Simulation summary

compound & symmetry & case & theory & remark & result \\
\hline
Ca2Cu3AlGe4 & P-4m2 & neutral Ge-on-Cu antisite (8-fold site), 30-atom cell, from the pure elements & PET-OMat-S (machine-learned potential) & - & defect formation energy 0.93 eV \\
MgAcReO6 & P312 & - & DFT (PBEsol) & - & elastic constant C$_{13}$ 79.36 GPa; elastic constant C$_{33}$ 146.5 GPa; elastic constant C$_{44}$ 50.20 GPa; Poisson's ratio ν$_{H}$ in the Hill approximation 0.329; polycrystalline longitudinal elastic wave velocity v$_{l}$ 4.934 km/s; shear sound speed (polycrystalline) 2.490 km/s \\
GaIn$_{2}$P$_{2}$As & Cm, #8 & neutral indium vacancy (site 1 of 4), 36-atom cell & MS1 & doubtful: the moment doesn't fit the electron count, so bands are partly filled on this k-mesh & total magnetic moment per cell 2.499 μB; highest spin magnetic moment among all atomic sites 0.318 μB \\
NiAl$_{2}$O$_{4}$ (nickel aluminum oxide) & I4$_{1}$/amd, #141 & bismuth at the nickel position, 1 in 4 & SCAN+rVV10 & - & DOS near E$_{F}$ (about ±0.4 eV) 0.176 states/eV per atom; spin polarization near the Fermi level -100 %; total magnetic moment per cell 4.999 μB; highest spin magnetic moment among all atomic sites 1.549 μB \\
Hf$_{2}$CoN$_{2}$ (hafnium cobalt nitride) & I4/mmm, #139 & - & DFT-LDA & - & DOS near E$_{F}$ (about ±0.2 eV) 0.353 states/eV per atom \\
K$_{2}$TlGaF$_{6}$ (potassium thallium gallium fluoride) & R$\bar{3}$, #148 & oxygen at the fluorine position, 1 in 18 & WC & - & calculated largest energy gap near the Fermi level 3.283 eV; calculated gap between the highest occupied and lowest unoccupied levels 0.497 eV \\
Ir$_{2}$PtNiAl$_{4}$ intermetallic & P4mm, #99 & - & r2SCAN meta-GGA & - & mean atomic volume 13.3 Å³ per atom \\
AlGa$_{3}$SeTe$_{5}$ & Cm, #8 & sulfur at the selenium position, 1 in 5 & MN12-SX & - & calculated largest energy gap near the Fermi level 1.276 eV; calculated gap between the highest occupied and lowest unoccupied levels 1.276 eV \\
Au$_{2}$Ag$_{2}$AsF (010) surface & Fdd2, #43 & 7.1 Å film & SevenNet-l3i5 (machine-learned potential) & - & surface formation energy -0.17 J/m^2 \\
Ga$_{3}$AlTeS$_{2}$Se & Cm, #8 & - & DFT-LDA & - & electron effective mass 0.17 mₑ \\
HfTa$_{2}$Nb$_{3}$N$_{6}$ (hafnium tantalum niobium nitride) & P$\bar{6}$m2, #187 & neutral nitrogen self-interstitial, 48-atom cell & HSEsol & - & DOS near E$_{F}$ (about ±0.4 eV) 0.159 states/eV per atom \\
Sr$_{5}$Ca$_{2}$ intermetallic & C2/c, #15 & (001) slab, 15.9 Å film & PET-OMAD-S (machine-learned potential) & - & surface formation energy 0.42 J/m^2 \\